DFT results

SnSiC2 in R3m
functional: RPBE+D3
remark: without LO-TO splitting
highest Γ-point phonon frequency: 798 cm^-1

Fe2Co3Pt3 in #166
functional: SevenNet-0 (machine-learned potential)
remark: without LO-TO splitting
highest Γ-point phonon frequency: 237 cm^-1

B1 MgS, at 10 GPa
functional: GW (G₀W₀@PBE)
computed band gap: 4.4 eV

MoSe2, isolated sheet, +1.5% biaxial strain in its plane
functional: HSE06
computed minimum direct band gap: 1.722 eV